According to LDA, the (010) facet of KCl$_2$ (space group C2/m) (film thickness 4.3 Å) has an ionization potential of 6.55 eV.
At the optB88-vdW level, BiSrAs (space group Cmcm) (remark: doubtful: it includes the strain energy of another functional's geometry) shows a formation energy of -0.70 eV per atom.